Calculations on L12 ZrIr3 (Pm-3m) with DFT-r2SCAN yield a crystal density of 17.92 g cm⁻³, a formation energy with respect to competing phases of -129 meV atom⁻¹, a cohesive energy (E<sub>coh</sub>) of 7.57 eV/atom and a D(E<sub>F</sub>) of 0.63 per eV per atom.

Calculations on InAsO<sub>3</sub> (R3m) with DFT-r2SCAN yield a formation energy of the most stable exchange antisite pair of 3.60 eV.

Calculations on a Ni<sub>i</sub> center in ilmenite-type ZnTiO<sub>3</sub> (R-3) with r2SCAN, against HSE06's band edges yield an E<sub>C</sub> − E<sub>D</sub> of 1.05 eV and an ionisation energy of the defect's deepest level with respect to the closer band edge of 1.41 eV.

Calculations on Mg2Mn2Ta2O9 (P-3c1) with DFT-r2SCAN yield a mean atomic volume of 11 Å³ per atom.

With r2SCAN+rVV10, we obtain for the indium telluride In<sub>3</sub>Te<sub>4</sub> (R-3m) a crystal elongation from the Wulff construction of 1, a flatness of the equilibrium crystal shape of 2.77, a fractional area of the dominant set of symmetry-equivalent faces on the Wulff polyhedron of 55 %, an area-weighted mean surface energy from the Wulff construction of 0.27 J m-2, a 5 nm particle formation energy of -0.321 eV/atom and a particle sphericity from the Wulff construction of 0.76.

Calculations on FeSi<sub>4</sub>P<sub>4</sub> (P1) with DD-r2SCANH yield a DD-r²SCANH direct–fundamental gap difference E<sub>g</sub>,dir − E<sub>g</sub> of 0.16 eV.

Calculations on the cerium osmium silicide Ce<sub>2</sub>OsSi (R3m) with DFT-r2SCAN yield a mean atomic volume of 21 Å³ per atom.

Calculations on the (102) CuGaTeS surface (I2<sub>1</sub>2<sub>1</sub>2<sub>1</sub>) with RPBE (remark: relaxed again to a volume 9% larger than its try's) yield a DFT-RPBE adsorption energy E<sub>ads</sub> of C of 4.15 eV.